Calculated properties

crystal optics for second-harmonic generation (r²SCAN's bands, shifted to HSE06's gap) gives PON in Pna2_1 (wavelength: 532) a Poynting-vector walk-off ρ (optimal PM direction, λ = 532 nm) of 2.8 °, a Δn at 532 nm of 0.171 and a short-wavelength phase-matching limit of the SHG output of 187 nm.